Calculated properties

We ran LDA on CrIr3 (P63/mmc) and found that its N(E) within ~0.2 eV of EF is 0.806 states/eV per atom, its largest local magnetic moment (spin contribution) is 0.000 μ_B and its spin polarization around the Fermi energy is 14.41 %. When Pd5AuSn3 (P6_3/mcm, no. 193) (at 7.5 GPa) is calculated with r2SCAN, the N(E) within ~0.4 eV of EF is 0.297 states/eV per atom.